First-principles data

compound  theory  remark  result
Ga(001) (Cmce) on BaTiO3(010) (Amm2)  r2SCAN+rVV10 with HSE06 band edges  this method failed a lab check: a barrier's change between two metals on one substrate  Schottky barrier Φn 0.141 eV; Schottky barrier Φp 3.37 eV
TiSe(10-10) (P63/mmc) on YPtSb(110) (F-43m)  r2SCAN+rVV10 with HSE06 band edges  this method failed a lab check: a barrier's change between two metals on one substrate  Schottky barrier Φn 0.715 eV; Schottky barrier Φp -0.0724 eV
Cu(100) (Fm-3m) on NdN(100) (Fm-3m)  r2SCAN+rVV10 with HSE06 band edges  this method failed a lab check: a barrier's change between two metals on one substrate; 4f levels left out  Schottky barrier Φn -0.306 eV; Schottky barrier Φp 0.801 eV
Pmmn RuB2(001) on P212121 BaGeO3(001)  r2SCAN+rVV10 with HSE06 band edges  this method failed a lab check: a barrier's change between two metals on one substrate  Schottky barrier Φn 0.265 eV; Schottky barrier Φp 5.24 eV
Cr(110)/ZrO2(−111) (baddeleyite structure)  r2SCAN+rVV10 with HSE06 band edges  -  Schottky barrier Φn 1.10 eV
ScGe2(021) (Cmcm) on LaYO3(100) (Pnma)  r2SCAN+rVV10 with HSE06 band edges  this method failed a lab check: a barrier's change between two metals on one substrate  Schottky barrier Φn 3.40 eV; Schottky barrier Φp 2.96 eV
PdCoO2(01-12) (R-3m) on AlAs(110) (F-43m)  r2SCAN+rVV10 with HSE06 band edges  this method failed a lab check: a barrier's change between two metals on one substrate  Schottky barrier Φn 1.02 eV; Schottky barrier Φp 0.963 eV
K deposited on CdSe(0001)  r2SCAN with HSE06 band edges  this method failed a lab check: a barrier's change between two contacts on one III–V crystal; this method failed a lab check: a barrier's change between two nitrides or other such compounds on Si or Ge  Schottky barrier Φn 0.146 eV; Schottky barrier Φp 1.27 eV
Zr(10-11) (P63/mmc) on Ga4GeO8(20-1) (C2/m), coincidence cell 2  r2SCAN+rVV10 with HSE06 band edges  this method failed a lab check: a barrier's change between two metals on one substrate  Schottky barrier Φn 0.520 eV; Schottky barrier Φp 3.73 eV
Fm-3m Pd(111) on F-43m LiAlGe(110)  r2SCAN+rVV10 with HSE06 band edges  this method failed a lab check: a barrier's change between two metals on one substrate  Schottky barrier Φn 0.127 eV; Schottky barrier Φp 0.198 eV
P-3m1 ZrTe2(0001) on P63mc GaN(10-10)  r2SCAN+rVV10 with HSE06 band edges  this method failed a lab check: a barrier's change between two metals on one substrate  Schottky barrier Φn 1.86 eV; Schottky barrier Φp 1.34 eV
Au(111) on WO3(−101) (monoclinic tungsten trioxide structure)  r2SCAN+rVV10 with HSE06 band edges  -  Schottky barrier Φn 0.123 eV
NiSi2(110) (Fm-3m) on KMgF3(100) (Pm-3m)  r2SCAN+rVV10 with HSE06 band edges  this method failed a lab check: a barrier's change between two metals on one substrate  Schottky barrier Φn 4.85 eV; Schottky barrier Φp 4.95 eV
ZrB2 deposited on GaAs(001)  r2SCAN with HSE06 band edges  this method failed a lab check: a barrier's change between two contacts on one III–V crystal; this method failed a lab check: a barrier's change between two nitrides or other such compounds on Si or Ge  Schottky barrier Φn 0.282 eV; Schottky barrier Φp 0.943 eV
Zr(0001) (P63/mmc) on Zn2SiO4(12-3-1) (R-3), coincidence cell 3  r2SCAN+rVV10 with HSE06 band edges  this method failed a lab check: a barrier's change between two metals on one substrate  Schottky barrier Φn 0.394 eV; Schottky barrier Φp 4.46 eV
single-layer ZrSe2 contacted by graphite  r2SCAN+rVV10 with HSE06 band edges  this method failed a lab check: a barrier's change between two contacts, against spectra  Schottky barrier Φn 0.224 eV; Schottky barrier Φp 0.818 eV